Calculations on the point defect Ir(Ta) in CTa (#225) with DFT (r2SCAN) yield a partial charge on iridium from Bader analysis of 0.58 e, a magnetic moment on the Ir atom of 0 μB, a relaxation volume ΔV_rel of -0.6 Å3 and a shortest Ir-C interatomic distance of 2.23 Å.
Calculations on a surface Ir atom (bonded to 9 Ir, and to Cl of the adsorbate; 0.1 Å above the adsorbate-free surface's top heavy atom; one of 2 alike) beside intact adsorbed InCl3 on bare (111)-oriented iridium surface (θ = 0.98 nm⁻²) with r2SCAN on r2SCAN+rVV10 geometries (remark: at best metastable, as a reacted form is lower) yield a Bader charge on Ir in the ground state of 0.09 e and a Bader charge on core-ionised Ir, counting the hole's positive charge of -0.07 e.
Calculations on an extra Ir atom in amorphous GeSe (charge 0, mean over cells) with DFT (r2SCAN) (remark: a learned potential made the glass; charge or spin leaves the guest in some cells) yield a Bader net charge qB of Ir at the initial site of the migration path of -0.43 e, a total magnetic moment in the initial state of migration of 1 μB, a dNN(Ir) in the initial state of migration of 2.38 Å and a host strain energy at the start of the migration path of 2.16 eV.
Calculations on interstitial Ir in amorphous La2Si2O7 (charge +3 e, most stable site in each amorphous cell, cell-averaged) with DFT (r2SCAN) (remark: a learned potential made the glass) yield an atoms-in-molecules (AIM) charge on Ir of 1.28 e and a total magnetization of 1 μB.
With DFT (r2SCAN), we obtain for Ir migration by the vacancy mechanism in OsAl (Pm-3m) (on Os's site, paired with a vacancy of Os) a Bader charge on Ir in the most stable configuration of -2.55 e, a local magnetic moment on Ir in the most stable configuration of 0 μB, a defect-induced volume change upon relaxation, lowest-energy state of -2.1 Å3, a d_min(Ir-Al) in the lowest-energy configuration of 2.60 Å and a d_min(Ir-Os) in the lowest-energy configuration of 2.99 Å.
With DFT (r2SCAN), we obtain for an interstitial Ir atom in a-SiO2 with an OH:Si ratio of 1:6 (0 charge state, average over supercells) (remark: the glass is a bond-switching model) a Bader net charge qB of Ir at the initial site of the migration path of 0.56 e, a total magnetic moment in the initial state of migration of 1 μB, a dNN(Ir) in the initial state of migration of 1.55 Å and a host strain energy at the start of the migration path of 7.37 eV.
With r2SCAN on r2SCAN+rVV10 geometries, we obtain for an Ir atom (in a molecule with no bond to the surface; bonded to 9 C) of intact adsorbed (1,3-cyclohexadiene)(methylcyclopentadienyl)iridium on (101)-oriented α-cristobalite SiO2 with a single-silanol surface concentration of 4.9 × 10¹⁴ cm⁻² (θ = 0.61 nm⁻²) a Bader charge on Ir in the ground state of 0.45 e, a Bader charge on core-ionised Ir, counting the hole's positive charge of 0.39 e and a gain in QTAIM electron population of the adsorbate due to the core hole (exaggerates the charge transfer) of 0.06.
Calculations on Ir_i in a-SiOCN:H (11% H) (0 charge state, average over supercells) with DFT (r2SCAN) (remark: the glass is a bond-switching model) yield a Bader net charge qB of Ir at the initial site of the migration path of -0.61 e, a total magnetic moment in the initial state of migration of 1 μB, a dNN(Ir) in the initial state of migration of 1.85 Å and a host strain energy at the start of the migration path of 4.39 eV.